DFT results

Sc4PdGaAl2 in R-3m
functional: DFT-r2SCAN
mean interband ε″ (800–2500 nm): 27

YCoZn2 in Cmcm
functional: DFT-r2SCAN
shear modulus: 36.7 GPa
Young's modulus: 95.1 GPa
Poisson ratio (ν): 0.30
D_calc: 6.76 g/cm³
modulus of hydrostatic compression: 75.2 GPa
A_U: 1.6

Ba4SrInGa5 in P-6m2
functional: DFT-r2SCAN
formation energy from the elements: -0.5 eV/atom

Ga4Sn in I4/mmm
functional: DFT-r2SCAN
ρλ along the worst axis: 14.2 ×10⁻¹⁶ Ω m²